Simulation summary

formula, space group, case, functional, result
NOTi4(0001) surface, "P-3m1, no. 164", another cut, r2SCAN, surface energy 2.2 J/m²
Ge11O32Si5, "Cmmm, no. 65", -, "r²SCAN, averaged at 300 K, over all directions", mean hole mass 2.07 mₑ
BeCa7Sb16Zn16, "P3m1, no. 156", -, HSEsol, formation energy -0.5 eV per atom
BaBeH4, "Pnma, no. 62", -, r2SCAN, formation energy -0.5 eV per atom